Simulation summary

Pt$_3$ZrSi$_3$Ge (Pm) (+2% biaxial strain in the (001) plane, other dimensions held) was studied in PBE, where its N(E) within ~0.2 eV of E$_F$ equals 0.442 states/eV per atom.
BiSbO4 (P-4m2) (at 15 GPa) was studied in PW91, where its N(E) within ~0.2 eV of E$_F$ equals 0.145 states/eV per atom.
Within LDA, NiCo$_2$Ge$_6$ (P$\bar{3}$m1) (at 3 GPa) is found to have a N(E) within ~0.2 eV of E$_F$ of 0.282 states/eV per atom.
Tl$_2$GaIn$_2$Sb$_5$ (Imm2) was studied in PBE (remark: doubtful), where its N(E) within ~0.2 eV of E$_F$ equals 0.058 states/eV per atom.
InNiPd (P4/nmm) was studied in BLYP, where its N(E) within ~0.2 eV of E$_F$ equals 0.545 states/eV per atom.
LiLaMgAs2 (Pmmm) (at 5 GPa) was studied in AM05 (remark: doubtful), where its N(E) within ~0.2 eV of E$_F$ equals 0.328 states/eV per atom.
zeta′-GaAg$_2$ was studied in PBE, where its N(E) within ~0.2 eV of E$_F$ equals 0.280 states/eV per atom.
Within PBE, Sr2RuTiO6 (P4/mmm) (+1.6% biaxial strain in the (001) plane, other dimensions held) is found to have a N(E) within ~0.2 eV of E$_F$ of 0.376 states/eV per atom, a spin polarization near the Fermi level of 19.49 %, a strain-induced change in total energy of 7.418 meV/atom and a mean biaxial stress (tension positive) of 6.131 GPa.
Within PBEsol, Ni$_2$AsBi (P$\bar{6}$m2) (+1.5% biaxial strain in the (0001) plane) is found to have a N(E) within ~0.2 eV of E$_F$ of 0.647 states/eV per atom, an average Fermi velocity of 5.347 10⁵ m/s, a strain-induced change in total energy of 2.494 meV/atom and a mean biaxial stress (tension positive) of 1.628 GPa.
Within PBE, ordered Co$_2$Si$_{0.5}$Ge$_{0.5}$ (P$\bar{6}$m2) is found to have a N(E) within ~0.2 eV of E$_F$ of 0.987 states/eV per atom.
Co$_2$YSi$_2$ (I4/mmm) was studied in LDA, where its N(E) within ~0.2 eV of E$_F$ equals 0.568 states/eV per atom.
ordered Si$_{0.5}$Ge$_{0.4}$Sn$_{0.1}$ (R3m) (-0.8% biaxial strain in the (0001) plane) was studied in rev-vdW-DF2, where its N(E) within ~0.2 eV of E$_F$ equals 0.086 states/eV per atom.
MoHfN$_2$ (P$\bar{6}$m2) was studied in PBE, where its N(E) within ~0.2 eV of E$_F$ equals 0.440 states/eV per atom and its average Fermi velocity equals 4.771 10⁵ m/s.
Within PBEsol, Ti2TaAl3 (Pmmm) (+3% biaxial strain in the (100) plane, other dimensions held) is found to have a N(E) within ~0.2 eV of E$_F$ of 0.703 states/eV per atom, a strain-induced change in total energy of 26.29 meV/atom and a mean biaxial stress (tension positive) of 8.449 GPa.
MgCu2-type Al$_2$Sr was studied in PBEsol, where its N(E) within ~0.2 eV of E$_F$ equals 0.505 states/eV per atom, its Voigt–Reuss–Hill shear modulus equals 39.81 GPa, its modulus of elasticity (Hill average) equals 95.02 GPa, its C$_{11}$ equals 101.4 GPa, its C$_{12}$ equals 26.74 GPa and its C$_{44}$ equals 41.56 GPa.
Within PBE, Ni$_4$Fe$_2$GeSi (P4/mmm) is found to have a N(E) within ~0.2 eV of E$_F$ of 1.084 states/eV per atom, a spin polarization near the Fermi level of -54.58 % and a maximum spin magnetic moment on a single atom of 2.356 μB.